Calculated properties

Within DFT-r2SCAN, TaNi4B2 [Cmmm] (remark: metallic, and in good metals electrons carry most of the heat) is found to have a Pugh's ductility index (B/G) of 2.04, a longitudinal sound velocity of 6.47 km/s, a transverse sound velocity of 3.53 km/s, an average sound velocity of 3.94 km/s, a Debye temperature (ΘD) of 547 K and a minimum lattice thermal conductivity of 1.6 W/(m K).